Simulation summary

orthorhombic IrSi | vdW-DF-cx | N(E) within ~0.2 eV of EF 0.442 states/eV per atom
Mg₂Zn₄In₃GaO₁₂ (Pm) | PBEsol | theoretical band gap Eg 0.71 eV
SbSe₁₁Cl₆ (P1), small pair separation | optB88-vdW (remark: doubtful: the cells may differ in a second way, such as a distortion that only some of them made, so their differences needn't come from the stated change) | theoretical max. energy gap near EF 0.468 eV | theoretical energy of the lowest unoccupied state relative to the highest occupied state 0.468 eV
Pt₃In (P6₃/mmc), neutral vacant In site, 24 atoms/cell | r²SCAN+SOC | N(E) within ~0.4 eV of EF 0.855 states/eV per atom
Mg₃Y₂Si₃N₈ (Pm), neutral interstitial Y, 32-atom host supercell, chemical potentials taken from the elemental phases | r2SCAN | energy of formation 2.68 eV
Mo₅RuIrAl (Pmm2), neutral Mo antisite on the Ru site, 32 atoms/cell | HSE06 | N(E) within ~0.4 eV of EF 0.449 states/eV per atom
Sn₂ZrF₈ (C2/m), ultrathin sheet, number of layers: 1 | rVV10 | mean distance to the closest neighbouring atom 2.074 angstrom | vertical height h between the lowest and highest atoms 3.131 angstrom | lattice constant a 7.563 angstrom | unit-cell parameter b 9.619 angstrom
RuIr₂Co₉ (P6̄m2) | MACE-MPA-0 (machine-learned potential) | c44 88.33 GPa | Poisson's ratio (Hill) 0.288
IrRh₈ (I4/mmm), neutral interstitial O, Ir-rich limit, 27-atom supercell | HSE06 (remark: doubtful: it includes the strain energy of another functional's geometry) | energy of formation 1.32 eV
Mg2ScTi3S8 (R-3m), Se substituting for S (next to 1 Mg and 3 Ti), 1 in 16 | SevenNet-l3i5 (machine-learned potential) | ΔE_sub 0.37 eV
Ni3Sn (P63/mmc), (10-10) surface, 13.6 Å film | HSE06 | electron work function 4.34 eV
BaCa₄Te₅ (C2/m), (110) surface plane, 8.6 Å thick layer | HSE12s | ionisation energy 5.15 eV
Hf₄CN₃ (P3̄m1), (112̄0) surface plane, 7.9 Å thick layer | HSE06 | N(E) within ~0.2 eV of EF 0.388 states/eV per atom
NiZn₁₃ (C2/m), (110) surface plane, 12.0 Å thick layer | r2SCAN | N(E) within ~0.2 eV of EF 0.254 states/eV per atom
VO (P4/nmm), (001) surface plane, 4.5 Å thick layer | HSE06 | theoretical band gap Eg 0.00 eV
CaTi2Ga4 (I4/mmm), neutral Ti vacancy, 28-atom cell | SOGGA | N(E) within ~0.4 eV of EF 0.811 states/eV per atom